[PBEsol+D3(BJ)] monoclinic CsRb2Br3F6 [C2/m] (remark: doubtful: it includes the strain energy of another functional's geometry): energy of formation = -1.92 eV per atom
[GAM] PtIrAl2 [Fm-3m]: energy of formation = -0.80 eV per atom